Task: estimate the PET-OMat-S (machine-learned potential) result for AgCuCdSnSe4 in I-4.
Answer: shear modulus (Hill average) 16.73 GPa, Young's modulus (Hill average) 45.03 GPa, elastic constant C11 60.61 GPa, elastic constant C12 39.86 GPa, elastic constant C13 43.43 GPa and elastic constant C33 65.25 GPa

Task: estimate the PET-MAD-S 1.6 (machine-learned potential) result for InZn₆Y₂ in P3̄m1.
Answer: shear modulus (Hill average) 26.00 GPa, Young's modulus (Hill average) 69.53 GPa, elastic constant C11 101.3 GPa, elastic constant C12 49.67 GPa, elastic constant C13 55.65 GPa and elastic constant C33 117.8 GPa

Q: What does PET-OMAD-S (machine-learned potential) give for scheelite-type zirconium orthogermanate (at 10 GPa)?
A: The shear modulus (Hill average) is 96.75 GPa, the Young's modulus (Hill average) is 258.4 GPa, the elastic constant C11 is 448.8 GPa, the elastic constant C12 is 206.9 GPa, the elastic constant C13 is 167.6 GPa and the elastic constant C33 is 388.0 GPa.

Task: estimate the PBEsol result for In4PAsSb2 in P-42m.
Answer: shear modulus (Hill average) 23.66 GPa, Young's modulus (Hill average) 61.36 GPa, elastic constant C11 71.51 GPa, elastic constant C12 39.77 GPa, elastic constant C13 39.63 GPa and elastic constant C33 71.58 GPa

Task: estimate the Stillinger-Weber (force field) result for CdHgZn2Se4 in P3m1.
Answer: shear modulus (Hill average) 26.54 GPa, Young's modulus (Hill average) 69.35 GPa, elastic constant C11 106.3 GPa, elastic constant C12 45.24 GPa, elastic constant C13 36.86 GPa and elastic constant C33 90.69 GPa

Task: estimate the PET-MAD-S 1.6 (machine-learned potential) result for Al₂Au₂Y in I4/mmm.
Answer: shear modulus (Hill average) 29.35 GPa, Young's modulus (Hill average) 80.65 GPa, elastic constant C11 138.7 GPa, elastic constant C12 72.25 GPa, elastic constant C13 102.2 GPa and elastic constant C33 140.7 GPa

Q: What does SG4 give for GaIn₂AsSb₂ in P3m1?
A: The shear modulus (Hill average) is 23.35 GPa, the Young's modulus (Hill average) is 60.56 GPa, the elastic constant C11 is 83.79 GPa, the elastic constant C12 is 34.33 GPa, the elastic constant C13 is 29.44 GPa and the elastic constant C33 is 92.87 GPa.

Task: estimate the PET-OMat-S (machine-learned potential) result for GaAlIn₄P₂Sb₄ in P1.
Answer: shear modulus (Hill average) 25.39 GPa, Young's modulus (Hill average) 64.52 GPa, highest zone-centre vibration of the computed cell 391.0 cm⁻¹, energy of mixing from In2AlPSb2 and In2GaPSb2 in the Cm structure 0.097 meV/atom, Poisson's ratio (Hill average) 0.271 and Vickers hardness (empirical estimate) 3.834 GPa

Q: What does MACE-MPA-0 (machine-learned potential) give for Pt₃CaB in P6̄m2?
A: The shear modulus (Hill average) is 44.58 GPa, the Young's modulus (Hill average) is 120.8 GPa, the elastic constant C11 is 273.9 GPa, the elastic constant C12 is 111.3 GPa, the elastic constant C13 is 93.00 GPa and the elastic constant C33 is 159.0 GPa.

Task: estimate the PET-OMat-S (machine-learned potential) result for HfMoTiC₃ in P3m1.
Answer: shear modulus (Hill average) 51.92 GPa, Young's modulus (Hill average) 141.1 GPa, elastic constant C11 264.9 GPa, elastic constant C12 186.9 GPa, elastic constant C13 123.4 GPa and elastic constant C33 178.4 GPa

Task: estimate the PET-OMat-S (machine-learned potential) result for InAu₂Ni in P4/mmm.
Answer: shear modulus (Hill average) 28.49 GPa, Young's modulus (Hill average) 79.50 GPa, elastic constant C11 154.7 GPa, elastic constant C12 107.3 GPa, elastic constant C13 115.2 GPa and elastic constant C33 153.5 GPa

Q: What does Stillinger-Weber (force field) give for Cd₇S₂Se₃Te₂ in R3m?
A: The shear modulus (Hill average) is 27.99 GPa, the Young's modulus (Hill average) is 70.88 GPa, the elastic constant C11 is 87.47 GPa, the elastic constant C12 is 31.34 GPa, the elastic constant C13 is 30.02 GPa and the elastic constant C33 is 97.42 GPa.

Q: What does PET-OMat-S (machine-learned potential) give for PbZnCu₂Te₄ in I4̄2m?
A: The shear modulus (Hill average) is 14.28 GPa, the Young's modulus (Hill average) is 38.59 GPa, the elastic constant C11 is 55.70 GPa, the elastic constant C12 is 37.34 GPa, the elastic constant C13 is 37.42 GPa and the elastic constant C33 is 53.94 GPa.

Task: estimate the PET-OMat-S (machine-learned potential) result for Mg4CuZn in I422.
Answer: shear modulus (Hill average) 19.19 GPa, Young's modulus (Hill average) 50.96 GPa, elastic constant C11 63.89 GPa, elastic constant C12 54.24 GPa, elastic constant C13 30.77 GPa and elastic constant C33 84.33 GPa

Task: estimate the SevenNet-l3i5 (machine-learned potential) result for SnAuAs in P3m1.
Answer: shear modulus (Hill average) 17.57 GPa, Young's modulus (Hill average) 48.45 GPa, elastic constant C11 93.88 GPa, elastic constant C12 51.15 GPa, elastic constant C13 58.54 GPa and elastic constant C33 77.63 GPa

Q: What does PET-MAD-S 1.6 (machine-learned potential) give for CuLiFrPo₂ in I4̄m2 (remark: doubtful: it relaxed to a cell whose proportions differ from the given one's by over 8%)?
A: The shear modulus (Hill average) is 14.16 GPa, the Young's modulus (Hill average) is 35.33 GPa, the elastic constant C11 is 41.46 GPa, the elastic constant C12 is 8.38 GPa, the elastic constant C13 is 18.61 GPa and the elastic constant C33 is 36.81 GPa.

Q: What does PET-OMAD-S (machine-learned potential) give for GaPtSr in P6̄m2?
A: The shear modulus (Hill average) is 20.04 GPa, the Young's modulus (Hill average) is 54.51 GPa, the elastic constant C11 is 119.2 GPa, the elastic constant C12 is 91.29 GPa, the elastic constant C13 is 35.59 GPa and the elastic constant C33 is 71.17 GPa.

Task: estimate the PET-MAD-S 1.6+D3(BJ) (machine-learned potential) result for Mg₄CsPAs₂ in P4/mmm.
Answer: shear modulus (Hill average) 25.29 GPa, Young's modulus (Hill average) 60.14 GPa, elastic constant C11 89.69 GPa, elastic constant C12 15.42 GPa, elastic constant C13 10.99 GPa and elastic constant C33 48.71 GPa

Task: estimate the PET-OMat-S (machine-learned potential) result for SnSr₂Se₃ in P3̄m1.
Answer: shear modulus (Hill average) 26.05 GPa, Young's modulus (Hill average) 64.93 GPa, elastic constant C11 73.74 GPa, elastic constant C12 21.94 GPa, elastic constant C13 30.83 GPa and elastic constant C33 69.55 GPa

Task: estimate the PET-MAD-S 1.6+D3(BJ) (machine-learned potential) result for Ga₃In₃N₄As₂ in P3m1.
Answer: shear modulus (Hill average) 38.02 GPa, Young's modulus (Hill average) 102.5 GPa, elastic constant C11 158.4 GPa, elastic constant C12 75.37 GPa, elastic constant C13 87.13 GPa and elastic constant C33 203.2 GPa

Q: What does MACE-MPA-0+D3(BJ) (machine-learned potential) give for Sn₄S₆TeSe in P3m1?
A: The shear modulus (Hill average) is 22.01 GPa, the Young's modulus (Hill average) is 54.54 GPa, the highest zone-centre vibration of the computed cell is 299.8 cm⁻¹, the energy of mixing from Sn2S3Se and Sn2S3Te in the P-3m1 structure is 4.705 meV/atom and the Poisson's ratio (Hill average) is 0.239.

Q: What does PBEsol give for PbB2ZrS3O3 in P1?
A: The shear modulus (Hill average) is 24.55 GPa, the Young's modulus (Hill average) is 61.34 GPa, the highest zone-centre vibration of the computed cell is 1248 cm⁻¹, the energy of mixing from PbB2ZrO6 and PbB2ZrS6 in the R-3 structure is -13.15 meV/atom, the Poisson's ratio (Hill average) is 0.249 and the longitudinal speed of sound in a polycrystal is 4.003 km/s.

Task: estimate the PET-MAD-S 1.6 (machine-learned potential) result for Ba4SbP in Cmcm.
Answer: shear modulus (Hill average) 16.81 GPa, Young's modulus (Hill average) 42.33 GPa, highest zone-centre vibration of the computed cell 179.8 cm⁻¹, Poisson's ratio (Hill average) 0.259, longitudinal speed of sound in a polycrystal 3.226 km/s and transverse speed of sound in a polycrystal 1.841 km/s

Q: What does PBEsol give for CdCa₂Se₂F₂ in P4̄m2?
A: The shear modulus (Hill average) is 29.25 GPa, the Young's modulus (Hill average) is 75.62 GPa, the elastic constant C11 is 116.9 GPa, the elastic constant C12 is 26.00 GPa and the elastic constant C13 is 41.32 GPa.